DFT results

[GGA-PBEsol] La2Pd3InSn4 (#115), neutral native indium interstitial (In_{i}), 30 atoms/cell: density of electronic states g(E) within roughly 0.4 eV on either side of the Fermi level = 0.416 states/eV per atom
[HSE06] Sc4Pt2PdAg (R-3m): density of electronic states g(E) within roughly 0.4 eV on either side of the Fermi level = 0.496 states/eV per atom
[GGA-PBEsol] PdCu2Se4 (#74), neutral selenium vacancy defect (Vac_{Se}) (next to 3 Cu and 1 Pd), 28 atoms/cell: density of electronic states g(E) within roughly 0.4 eV on either side of the Fermi level = 0.597 states/eV per atom
[HSE06] Pt8GaCu7 (#12), intermediate pair: density of electronic states g(E) within roughly 0.4 eV on either side of the Fermi level = 0.325 states/eV per atom
[r²SCAN] Y8TeSeS6 (#71): density of electronic states g(E) within roughly 0.4 eV on either side of the Fermi level = 0.352 states/eV per atom, mixing enthalpy with respect to Cmmm Y4SeS3 and Cmmm Y4TeS3 = 2.068 meV atom⁻¹
[r2SCAN+SOC] Pd7Cu2 (#12): density of electronic states g(E) within roughly 0.4 eV on either side of the Fermi level = 1.210 states/eV per atom
[LDA] NiAs-type scandium monotelluride, boron-for-tellurium substitution (B_{Te}), with 25% boron: density of electronic states g(E) within roughly 0.4 eV on either side of the Fermi level = 0.800 states/eV per atom
[HSE06] Pt4S2Se3Te3 (Pm): density of electronic states g(E) within roughly 0.4 eV on either side of the Fermi level = 0.201 states/eV per atom
[HSE12s] HfZr2Ga2 (#127), tin-for-gallium substitution (Sn_{Ga}), on 1 of 12 sublattice sites: density of electronic states g(E) within roughly 0.4 eV on either side of the Fermi level = 0.832 states/eV per atom
[HSE12s] NiZnGa (#131), neutral zinc antisite on the nickel site (Zn_{Ni}), 24 atoms/cell: density of electronic states g(E) within roughly 0.4 eV on either side of the Fermi level = 0.266 states/eV per atom
[r²SCAN] A15 V3Au, rhodium-for-vanadium substitution (Rh_{V}), on 1 of 24 sublattice sites: density of electronic states g(E) within roughly 0.4 eV on either side of the Fermi level = 1.265 states/eV per atom
[SOGGA] CaCuO2 (P4/mmm), Sc substituting for Cu, 1 in 8: density of electronic states g(E) within roughly 0.4 eV on either side of the Fermi level = 0.155 states/eV per atom
[GGA-PBEsol] Sc2HfNiCu2Al3 (Cm), neutral Al vacancy (site 2 of 2), 27-atom cell: density of electronic states g(E) within roughly 0.4 eV on either side of the Fermi level = 0.641 states/eV per atom
[GGA-PBEsol] Cu2NiZnTe4 (#121), lithium-for-copper substitution (Li_{Cu}), on 1 of 8 sublattice sites: density of electronic states g(E) within roughly 0.4 eV on either side of the Fermi level = 0.692 states/eV per atom
[HSE06] ZnCrNiO4 (#74), fluorine-for-oxygen substitution (F_{O}) (next to 1 Cr, 2 Ni and 1 Zn), on 1 of 16 sublattice sites (remark: doubtful: the cell isn't fully relaxed): density of electronic states g(E) within roughly 0.4 eV on either side of the Fermi level = 0.101 states/eV per atom, spin polarisation near the Fermi level = 100 %, net spin magnetic moment per cell = 17 Bohr magnetons, largest atomic spin magnetic moment = 2.592 Bohr magnetons
[r²SCAN] V4C2PS (#187), neutral sulfur vacancy defect (Va_{S}), 32 atoms/cell: density of electronic states g(E) within roughly 0.4 eV on either side of the Fermi level = 0.549 states/eV per atom